Formula; Space group; Case; Theory; Remark; Result
[MgCl(H2O)5]⁺ cation in water; -; octahedral, singlet; ωB97M-V/SMD//B3LYP-D4 with no outer waters; -; "intrinsic atomic orbital charge on Mg 1.63 e; intrinsic atomic orbital charge on the Cl ligand -0.87 e; mean intrinsic atomic orbital charge per water ligand 0.05 e; intrinsic atomic orbital charge on the most positive H 0.433 e"
NiAl(110) with 4.3 Cl per nm² on the terrace; -; etch step *NiCl + *Cl → NiCl2(g) (the Ni is an adatom, and takes Cl from the terrace), 0.92 nm² cell; r²SCAN+rVV10; "not checked against measurements; the open-shell product is less sure"; overall barrier (largest rise from any state to a later one, desorption included) 2.75 eV
adlayer of Cp on Si-terminated C54-TiSi2(111); -; 1.36 nm² cell; r²SCAN+rVV10//rev-vdW-DF2; "not checked against measurements; the surface itself rearranges"; "mean formation energy per adsorbate (0.7 per nm², against CH4(g) and H2(g)) 6.04 eV; mean formation energy per adsorbate (5.1 per nm², against CH4(g) and H2(g)) 6.84 eV"
quartz (SiO2); P3221; C_{Si}, charge 0, C2 symmetry, local vibrational mode: the highest of 6, in a phonon gap; r2SCAN; its lab check passed, but had no case like this; isotope shift of the harmonic wavenumber (¹³C in place of ¹²C at the defect's C) -17.4 cm-1
V_O near the a-Al2O3/a-InGaZnO4 interface; -; 2.0 Å into the amorphous Al2O3 from interface 1, at a site bonded to 2 Al + 1 In; HSE06; one site in one model; "net spin moment (charge state +2) 0.00 μB; shortest distance across the vacancy, Al-In (charge state +2) 3.66 Å"
polar orthorhombic (Pca21) HfO2 with Mg on 3.12% of the cation sites and compensating vacancies on 1.56% of the O sites; -; (111) film at -1% biaxial strain, one quasi-random Hf31MgO63 cell, lowest unconstrained path found for polarization reversal in 32 formula units; r2SCAN; not checked against measurements; switching barrier 29.6 meV per formula unit
gaseous Ga(iPr)3⁺; -; doublet, cation of: triisopropylgallium; ωB97X-D3(BJ); -; "Hirshfeld charge on the Ga atom 0.59 e; least positive Hirshfeld charge on one isopropyl ligand 0.04 e; most positive Hirshfeld charge on one isopropyl ligand 0.33 e; Hirshfeld spin population on the Ga atom 0.14; lowest Hirshfeld spin population on one isopropyl ligand 0.06; highest Hirshfeld spin population on one isopropyl ligand 0.74"
silicon vacancy close to the Si(001)/HfO2 interface; -; 4.6 Å into the Si from interface 1, the upper (001) face of Si against HfO2, at a site bonded to 4 Si; HISS; "one site in one model; the defect moves or rebonds away from this site; not converged with the cell's size; the same calculation in HSE06 missed its lab check"; transition level above valence band of Si (0/-1) 1.18 eV
nitrogen substituting for oxygen in amorphous indium zinc oxide with In:Zn = 1:3; -; mean over sites; HSE06; "a learned potential made the glass; not checked against measurements, and a related check on crystals missed; the sites that gave a value needn't be typical"; "reaction energy of filling the O vacancy (negative if favourable) (from ½N2, charge 0 when empty and -1 when filled, Fermi level at the conduction band minimum) 0.58 eV; reaction energy of filling the O vacancy (negative if favourable) (from ½N2, charge +2 when empty and -1 when filled, Fermi level at the conduction band minimum) 0.98 eV"
*CH3CNHC → *CH3CNC + *H over Ru(0001); -; -; RPBE//rev-vdW-DF2; -; activation barrier from the adsorbed reactant 1.13 eV
gaseous SiF3Br; -; name: bromotrifluorosilane; CCSD(T)//ωB97X-D3(BJ); -; "vertical ionization energy 12.14 eV; adiabatic ionization energy 11.55 eV"
dissociative electron ionisation of an isolated CoH(CO) molecule giving neutral Co(CO), H⁺ and 2 outgoing electrons; -; -; CCSD(T)//ωB97X-D3(BJ); not checked against measurements; thermochemical threshold energy at 0 K 16.56 eV
NH2/NH-terminated amorphous Si3N4 (4.3 NH2/nm², 4.3 NH/nm²); -; "HfI4 adsorbed on a full inhibitor layer of acetic acid (bound by AcOH + NH2* → C2H3O2* + NH3; 4.3 per nm²), 1.16 nm² cell"; r²SCAN+rVV10; "one patch of a glass that a learned potential made; the slab has a lower form"; "shortest distance from the molecule's Hf to an inhibitor's O 2.14 Å; height of the precursor's Hf above the undisturbed layer's top heavy atom 0.9 Å; net Bader charge of the adsorbed molecule 0.00 e"
amorphous InGaZnO_x (In/Ga/Zn molar ratio 2/1/2); -; "O atom (neighbours Zn at 1.97 Å (which has 4 O), In at 2.11 Å (6 O), In at 2.22 Å (5 O), In at 2.34 Å (6 O); 2.72 Å from the defect) at an O vacancy holding one H (charge +1; as H on metal; the missing O was bonded to 2 In and 2 Zn; nearest metals Zn at 1.8 Å, Zn at 1.9 Å, In at 2.2 Å, In at 2.6 Å and Ga at 3.4 Å)"; HSE06 ΔSCF on r²SCAN geometries; "not checked against measurements; a learned potential made the glass; without the cell's charged background, about 0.2 eV higher per unit of positive charge"; core-level O 1s binding-energy shift (relative to its element's mean in the defect-free film) 0.28 eV
O atom loss from gaseous TeOCl to form TeCl; -; -; PBE0-D3(BJ)//ωB97X-D3(BJ); not checked against measurements; bond dissociation energy at 0 K 3.56 eV
gaseous Mo(CO)5; -; name: pentacarbonylmolybdenum; B2GP-PLYP-D3(BJ)//ωB97X-D3(BJ); -; vertical ionization energy 8.59 eV
SiHCl3 + CF3 → SiCl3 + CHF3 (abstraction, gas phase); -; -; PBE0-D3(BJ)//ωB97X-D3(BJ); the same calculation in ωB97M-V missed its lab check on activation energies; activation enthalpy at 298 K (from separated reactants, doublet path) 7.1 kJ/mol
the intermediate in the aqueous cleavage of the Si-F bond of Si(SiH3)3-F (a cluster model of silicon after a halogen's etch) by water; -; "3 further explicit waters, in pure water, associative path; at this point: adduct"; B3LYP-D4/C-PCM; -; "Si-F distance (bond to the leaving group) 1.812 Å; Si-O distance (new bond) 1.914 Å; angle between the new bond and the bond to the leaving group 177 degrees"
Si(111) with a full layer of Cl, one on each top Si atom; -; "etch step (*Si)SiCl3 → *SiCl + SiCl2(g) (SiCl2 leaving; once the site has reacted with 2 HCl), 1.15 nm² cell"; transition-state theory on r²SCAN+rVV10; "this method missed its lab check on barriers; includes the strain of a crowded layer"; "log10 of the rate constant of crossing the barrier in s⁻¹ (25 °C) 6.5; log10 of the rate constant of crossing the barrier in s⁻¹ (250 °C) 9.5; log10 of the rate constant of crossing the barrier in s⁻¹ (600 °C) 11.2"
transition state of oxygen in-diffusion at the Ni–Si-terminated NiSi(111) surface; -; axes b < a < c, the most weakly bound atom of an adsorbed layer of 5.2 O atoms/nm² (4 per cell), with the others left on the surface, between its most stable site up to 2.15 Å deep and that 2.15 to 4.3 Å deep; rev-vdW-DF2; the layer reconstructs the surface, and other reconstructions may be lower; "height of O above the clean surface's top atoms -2.29 Å; distance from O to the nearest Si 1.67 Å; distance from O to the nearest Ni 1.87 Å; distance from O to the nearest other O of the layer 3.70 Å; Bader charge of O -1.33 e"
amorphous InGaZnO4 (cooled at 270 K/ps); -; 96 O atoms, defect-free, quenched sample 8; r2SCAN; "such values missed their lab check; a learned potential made the glass"; "mean size of the quadrupole coupling C_Q of ¹⁷O (over all) 3.78 MHz; mean size of the quadrupole coupling C_Q of ¹⁷O (over the 53 bonded to 3 metals) 4.61 MHz; mean size of the quadrupole coupling C_Q of ¹⁷O (over the 42 bonded to 4 metals) 2.73 MHz"
the gas-phase dissociation AlH2(CF3)⁻ → AlH(CF3) + H⁻; -; -; ωB97M-V//ωB97X-D3(BJ); not checked against measurements; dissociation energy at 0 K 3.79 eV
adsorbed Mo cluster of size n = 3 on Rh(111); -; lowest form found, unreacted with the surface; r²SCAN+rVV10; "this method missed its lab check; the slab's magnetism may be an artefact"; "binding energy per atom against isolated adatoms (positive if bound) 0.34 eV; energy to detach one atom as an isolated adatom 1.00 eV; energy per atom relative to the bulk metal 1.13 eV; binding energy per atom against free atoms (positive if bound) 4.86 eV"
amorphous HfO2/amorphous InGaZn4O7 heterostructure; -; "Hf atom (bonded to 5 O at 1.93 to 2.25 Å; 2.4 Å from the defect's centre; 0.5 Å into the amorphous HfO2 from the interface) at an O vacancy with added 2 H (charge +4; 1.2 Å into the amorphous InGaZn4O7 from the interface) in a stack"; PBEsol ΔSCF on HSE06 geometries; "atoms' shifts narrowly missed their lab check; one small model of the interface; includes a wider rearrangement of the stack; the passivant doesn't stay bonded at the defect; the frozen core made Hf's shifts 21% too large in test molecules"; "core-level Hf 4f binding-energy shift (relative to the same atom without the defect) 0.65 eV; initial-state part of the Hf 4f shift (relative to the same atom without the defect) 0.67 eV; final-state (screening) part of the Hf 4f shift (relative to the same atom without the defect) -0.02 eV"
single Ta vacancy at the mixed Si/Ta-terminated Ta2Si(101) surface (CuAl2 type); -; ideal cut, lowest-energy termination; r²SCAN + transition-state theory with r²SCAN vibrations; "this method missed its lab check on pure metals' adatoms; a lower path may exist; uses lower magnetic states in which it wasn't relaxed; this ideal face wouldn't be stable in equilibrium"; log10 of the defect's own diffusion coefficient in cm²/s at 300 °C (across [-1-11]) -31.0
Pca2₁ ZrO2 with 6.25% Ce on the cation sites; -; (001) film at 0% biaxial strain, one quasi-random Zr30Ce2O64 cell, single domain, axis 1 the long one and 3 along the polarization as counted from fluorite; r2SCAN; not checked against measurements; "piezoelectric constant e33 -1.56 C/m²; piezoelectric constant e31 -1.90 C/m²; piezoelectric constant e32 -1.91 C/m²; piezoelectric constant e15 -0.27 C/m²; piezoelectric constant e24 0.73 C/m²"
the reaction SiH2Cl* → SiHCl* + H* on Si-terminated ZrSi2(021) (axes c < a < b); -; -; r²SCAN+rVV10//rev-vdW-DF2; the same calculation in rev-vdW-DF2 missed its lab check; activation barrier from the adsorbed reactant 0.49 eV
H interstitial defect in the vicinity of the monoclinic HfO2(001)/a-SiO2 interface; -; 0.6 Å into the monoclinic HfO2 from interface 2, bonded to 1 O at charge +2, bonded to 1 Hf + 1 Si at charge -1; HSE06; "one site in one model; its depth differs with its charge; this method missed its lab check; includes rebonding"; mass-weighted displacement ΔQ between the charge states (+1/-1) 11.8 amu^½ Å
m-ZrO2 (space group P21/c) with substitutional Gd at 3.12% and Sc at 3.12% of cation sites plus charge-compensating vacancies at 1.56% of O sites; -; stress-free, one quasi-random Zr30GdScO63 cell; r²SCAN+rVV10; -; "mean Bader charge of Gd 2.20 e; mean Bader charge of Zr 2.68 e; mean Bader charge of Sc 2.09 e; mean Bader charge of O -1.34 e"
In–As oxidation by H2O2(aq) in InAs modeled as the In(OH)2(H2O)-AsH2 cluster; -; 3 further explicit waters, etchant at 1 mol/L, multistep oxidation; r²SCAN-D4/SMD//B3LYP-D4; "this method missed its lab check; the change with temperature is unreliable; B3LYP-D4 and ωB97M-V disagree, so the saddle may be misplaced; the metal has fewer neighbors than in many solids, so may react far more easily than its film; the metal may hold too few waters; ωB97M-V's barriers on metals are below measured ones"; log10 of the Eyring rate per bond in s⁻¹ (80 °C, 1 mol/L of etchant) 2.0
vacuum-separated Hf0.5Zr0.5O2 (001) slab containing 4 cation layers and constructed from the monoclinic structure (space group P21/c); -; Hf and Zr in alternate planes, with 2 H2O taken up on each face per 27 Å² cell; r²SCAN+rVV10; not checked against measurements; "energy relative to the bulk monoclinic (P21/c) phase and free H2O at 0 K -19.3 meV per cation; energy of the crystal that it was cut from relative to the bulk monoclinic (P21/c) phase 0.4 meV per cation"
aqueous Si-O scission with HF as the etching species (Si(OH)2F-OSi(OH)3 cluster for SiO2); -; 3 further explicit waters, etchant at 1 mol/L, associative path; ωB97M-V/C-PCM//B3LYP-D4; "this method missed its lab check; the change with temperature is unreliable"; log10 of the Eyring rate per bond in s⁻¹ (80 °C, 1 mol/L of etchant) 5.1